Relaxed structures from a DFT study of Fe on Al's site in YAl3N4 (Cm)

They can include metastable forms and reference structures, such as a clean host or a free molecule. Learned potentials proposed many of the starting structures, and made any amorphous part.

A periodic cell (Al26FeN36Y9, charge -1, atomic moments summing to 3.7 μB), relaxed in r2SCAN with forces of up to 0.19 eV/Å left:
72
Lattice="0 -9.8123 0 9.1326 0 5.0285 -8.6343 -4.9061 5.0669" pbc="T T T"
Y 0.001 -9.814 0.017
N 0.164 -8.138 1.307
N 0.148 -4.907 1.331
N 0.163 -1.675 1.308
Al 1.859 -8.143 2.073
Al 1.854 -4.906 2.073
Al 1.858 -1.667 2.073
Al -1.336 -8.156 2.404
Al -1.34 -4.906 2.438
Al -1.337 -1.655 2.404
N -1.294 -9.811 3.254
N 4.695 -8.176 3.424
N -1.228 -6.535 3.428
N 4.71 -4.906 3.429
N -1.227 -3.277 3.428
N 4.695 -1.637 3.423
N 1.325 -8.051 3.908
N 1.275 -4.905 3.941
N 1.323 -1.758 3.909
N -4.564 -9.811 3.989
N 7.183 -6.553 3.967
N -4.62 -6.531 3.966
N -4.621 -3.281 3.966
N 7.183 -3.26 3.968
Fe 0.431 -9.812 4.433
Al -5.476 -11.438 4.492
Al -5.477 -8.186 4.492
Al 6.301 -8.177 4.467
Al 0.396 -6.522 4.451
Al -5.517 -4.907 4.488
Al 6.311 -4.907 4.467
Al 0.396 -3.29 4.452
Al 6.301 -1.635 4.465
Y 3.192 -11.446 5.044
Y -2.571 -9.813 5.023
Y 3.192 -8.182 5.044
Y 3.195 -4.91 5.022
Y -2.7 -6.547 5.058
Y -2.701 -3.268 5.057
N -2.552 -11.447 6.399
N 3.372 -9.814 6.411
N -2.552 -8.181 6.4
N 3.356 -6.535 6.379
N -2.565 -4.908 6.405
N 3.355 -3.283 6.378
N -5.793 -11.433 6.509
N -5.794 -8.191 6.509
N 6.013 -8.158 6.475
N 0.105 -6.541 6.53
N -5.822 -4.906 6.523
N 6.023 -4.905 6.495
N 0.104 -3.273 6.53
N 6.012 -1.655 6.473
N 0.11 -9.813 6.739
Al 5.092 -9.812 7.134
Al 5.061 -6.539 7.117
Al 5.06 -3.273 7.117
Al -0.859 -11.439 7.174
Al -0.859 -8.187 7.174
Al -0.861 -4.907 7.155
Al -4.04 -11.439 7.499
Al 1.891 -9.814 7.529
Al -4.04 -8.186 7.499
Al 1.891 -6.542 7.505
Al -4.056 -4.906 7.508
Al 1.89 -3.272 7.505
N 2.054 -11.46 8.5
N 2.054 -8.168 8.499
N 2.001 -4.907 8.493
N -1.435 -4.905 9.022
Y 0.51 -11.431 10.054
Y 0.511 -8.195 10.055
